DFT results

When oxygen on the (111) face of platinum after a 1000-langmuir dose of O₂ at 300 K is calculated with BEEF-vdW (VASP), the chemisorption energy of the last oxygen atoms added is -0.955 eV and the average adsorption energy per O atom is -0.943 eV. When oxygen adsorbed on a single atomic layer of palladium on gold (111) after a dose of 3 langmuir of O₂ at 350 kelvin is calculated with the mean of r2SCAN and BEEF-vdW, the chemisorption energy of the last oxygen atoms added is -1.39 eV and the average adsorption energy per O atom is -1.35 eV. When oxygen adsorbed on a single atomic layer of platinum on iridium (111) after a dose of 1000 langmuir of O₂ at 450 kelvin is calculated with PET-MAD (a learned potential), the chemisorption energy of the last oxygen atoms added is -1.02 eV and the average adsorption energy per O atom is -1.41 eV. When oxygen on the (0001) face of titanium after a 3-langmuir dose of O₂ at 350 K is calculated with PET-MAD (a learned potential), the chemisorption energy of the last oxygen atoms added is -6.80 eV and the average adsorption energy per O atom is -7.15 eV.